Simulation summary

DFT-PBE gives VTi₃Si₂Ge₂ (space group Pm, No. 6) (under biaxial strain of -1.2% in the (010) plane) a near-Fermi-level density of states (DOS, window half-width ≈ 0.2 eV) of 0.531 states/eV per atom.
LAK gives K₂AuMnF₆ (space group Fm3̄m, No. 225) a near-Fermi-level density of states (DOS, window half-width ≈ 0.2 eV) of 0.139 states/eV per atom, a spin polarisation near the Fermi level of 100 % and a largest local magnetic moment (spin contribution) of 3.952 Bohr magnetons.
DFT-PBEsol gives beta-LiAl (space group Fd-3m) a near-Fermi-level density of states (DOS, window half-width ≈ 0.2 eV) of 0.194 states/eV per atom and an average Fermi velocity of 5.353 10⁵ m/s.
TPSS predicts that Ba₄BiSb (space group I4mm, No. 107) has a near-Fermi-level density of states (DOS, window half-width ≈ 0.2 eV) of 0.624 states/eV per atom.
TPSS gives CaRu₂PAs (space group I4mm, No. 107) a near-Fermi-level density of states (DOS, window half-width ≈ 0.2 eV) of 0.289 states/eV per atom.
SCAN gives LaYC₂I₂ (space group Cm, No. 8) a near-Fermi-level density of states (DOS, window half-width ≈ 0.2 eV) of 0.298 states/eV per atom.
LDA (VWN) gives ordered Zr₀.₅Ti₀.₅N (space group P6̄m2, No. 187) a near-Fermi-level density of states (DOS, window half-width ≈ 0.2 eV) of 0.272 states/eV per atom.
DFT (LDA) predicts that L21 CrCo₂Al (under biaxial strain of +0.5% in the (111) plane) has a near-Fermi-level density of states (DOS, window half-width ≈ 0.2 eV) of 1.065 states/eV per atom, an average Fermi velocity of 1.208 10⁵ m/s, a spin polarisation near the Fermi level of 95.82 % and a largest local magnetic moment (spin contribution) of 1.388 Bohr magnetons.
DFT-PBE gives WP2 (space group Cmc21) (+2% uniaxial strain along [010]) a near-Fermi-level density of states (DOS, window half-width ≈ 0.2 eV) of 0.191 states/eV per atom, a ΔE vs. the undeformed cell of 6.689 meV atom⁻¹ and a uniaxial stress σ (positive in tension) of 7.091 GPa.
DFT-r2SCAN gives HfTiSiGe (space group Pm) (-3% biaxial strain in the (001) plane, other dimensions held) a near-Fermi-level density of states (DOS, window half-width ≈ 0.2 eV) of 0.307 states/eV per atom, a ΔE vs. the undeformed cell of 34.95 meV atom⁻¹ and an average of the two in-plane principal stresses (tension taken as positive) of -12.17 GPa.
DFT-PBE gives CrSb (space group P63/mmc) (on the lattice of CrAs) a near-Fermi-level density of states (DOS, window half-width ≈ 0.2 eV) of 0.641 states/eV per atom, a spin polarisation near the Fermi level of 5.45 % and a largest local magnetic moment (spin contribution) of 1.897 Bohr magnetons. Measurements on unstrained CrSb (hexagonal, P63/mmc) find an ordered moment of 2.7 μB (for Cr, neutron diffraction).
DFT-PBE gives InGaSbAs (space group P3m1, No. 156) a near-Fermi-level density of states (DOS, window half-width ≈ 0.2 eV) of 0.120 states/eV per atom.
optB86b-vdW gives Fe₂O₃ (space group R3̄c, No. 167) a near-Fermi-level density of states (DOS, window half-width ≈ 0.2 eV) of 0.781 states/eV per atom, a spin polarisation near the Fermi level of -99.77 % and a largest local magnetic moment (spin contribution) of 0.930 Bohr magnetons. Experiment gives Fe2O3 (α, corundum, R-3c) an ordered moment of 5 μB (for Fe, approximate, neutron diffraction).
r2SCAN+rVV10 predicts that an isolated sheet of Hf₂TaSe₆ (biaxial strain ε∥ = +3.2%) has a near-Fermi-level density of states (DOS, window half-width ≈ 0.2 eV) of 0.386 states/eV per atom.
DFT-PBE predicts that AgInBi2 (space group Immm) has a near-Fermi-level density of states (DOS, window half-width ≈ 0.2 eV) of 0.493 states/eV per atom and an average Fermi velocity of 8.574 10⁵ m/s.
AM05 gives SrCaRu2O6 (space group Amm2) (-0.8% uniaxial strain along [001]) a near-Fermi-level density of states (DOS, window half-width ≈ 0.2 eV) of 0.666 states/eV per atom.
PBE+D3(BJ) gives AuBiH4 (space group Cmmm) (at 3 GPa) a near-Fermi-level density of states (DOS, window half-width ≈ 0.2 eV) of 0.226 states/eV per atom.
DFT-PBEsol predicts that ScTiC2 (space group R-3m) (-1% uniaxial strain along [0001]) has a near-Fermi-level density of states (DOS, window half-width ≈ 0.2 eV) of 0.435 states/eV per atom, an average Fermi velocity of 5.645 10⁵ m/s, a ΔE vs. the undeformed cell of 0.987 meV atom⁻¹ and a uniaxial stress σ (positive in tension) of -2.559 GPa.
DFT-r2SCAN gives MoC₂ (space group P6₂22, No. 180) a near-Fermi-level density of states (DOS, window half-width ≈ 0.2 eV) of 0.358 states/eV per atom.
DFT-PBEsol predicts that Ta₂Nb₄CN₂ (space group C2, No. 5) (uniaxial [001] strain of +1%) has a near-Fermi-level density of states (DOS, window half-width ≈ 0.2 eV) of 0.323 states/eV per atom, a ΔE vs. the undeformed cell of 1.486 meV atom⁻¹ and a uniaxial stress σ (positive in tension) of 3.513 GPa.
DFT-PBE predicts that TiPt₃Si₄ (space group Pm, No. 6) (pressure: 6 GPa) has a near-Fermi-level density of states (DOS, window half-width ≈ 0.2 eV) of 0.564 states/eV per atom.
vdW-DF-cx predicts that CoPtPdNi (space group Pmmm, No. 47) has a near-Fermi-level density of states (DOS, window half-width ≈ 0.2 eV) of 1.433 states/eV per atom, an average Fermi velocity of 2.652 10⁵ m/s, a spin polarisation near the Fermi level of -70.30 % and a largest local magnetic moment (spin contribution) of 1.845 Bohr magnetons.
DFT-PBEsol gives FeB-type TiSi (space group Pnma, No. 62) (under biaxial strain of +2.4% in the (100) plane) a near-Fermi-level density of states (DOS, window half-width ≈ 0.2 eV) of 0.334 states/eV per atom.
DFT-r2SCAN predicts that BaLaTi₂O₆ (space group Fm3̄m, No. 225) (shear strain of +2.25% between the [001] and [110] directions) has a near-Fermi-level density of states (DOS, window half-width ≈ 0.2 eV) of 0.270 states/eV per atom, a ΔE vs. the undeformed cell of 2.052 meV atom⁻¹ and a τ of 2.347 GPa.